r²SCAN+SOC run on Ga2TeS, Ge substituting for Ga (next to 1 Ga, 1 S and 2 Te) in a sheet, 1 in 16 finished: computed widest gap near the Fermi level = 1.513 eV, computed gap between filled and empty levels = 0.000 eV